ZnHg2Te3 (Cmc21) | HSE06 | calculated VBM–CBM gap: 0.6 eV
ScYLi2S4 (P2/m, monoclinic) | LDA | ΔHf: -2.0 eV/atom
Ag2InYBa2S2Se4 (C2/m, monoclinic), uniaxial [100] strain of +0.75% | PBEsol | CBM effective mass: 0.19 m_e
Sr2CoGe (R3m), +2% uniaxial strain along [0001] | PBEsol+SOC | mean atomic volume: 30 Å3/atom
V2CoBa3O9 (P-3m1, trigonal) | PET-OMat-S (machine-learned potential) | bulk modulus B0: 127 GPa
HfMoSi2C4 (P3m1) | r²SCAN+SOC | density of states within about 0.2 eV of the Fermi energy: 0.253 states/eV per atom
SnZnNa2Se4 (I-42m, tetragonal), under 4 GPa pressure | revTPSS | mh* (harmonic average over directions): 0.540 m_e
KYHfTiO6 (F-43m) | r²SCAN | CBM effective mass: 0.55 m_e
ferroelectric LiNbO3 (R3c) | evGW@r²SCAN | calculated Eg^dir: 5.759 eV; vs experimental value: smallest direct gap = 3.8 eV (single crystal, optical absorption)
AuHf3N (Pm-3m, cubic), -1% (110) biaxial strain | r²SCAN | mean atomic volume: 17 Å3/atom
Hf4TiS5Se5 (P3m1), -1% biaxial strain in the (0001) plane | PET-MAD-S 1.6+D3(BJ) (machine-learned potential) | mean atomic volume: 23 Å3/atom
V2AuAl (I4/mmm) | PBEsol (remark: without LO-TO splitting) | highest optical phonon frequency at Γ: 338 cm-1